Simulation summary

compound, space group, system, method, remark, mean distance to the closest neighbouring atom [Å], shortest Ir–neighbor distance in the first coordination shell [Å], distance from Ir to its farthest first-shell neighbor [Å]
IrCo2, "P-3m1, No. 164", "+2.4% uniaxial strain along [0001], other dimensions held", GGA-PBEsol, not the ground state, 2.500, 2.596, 2.637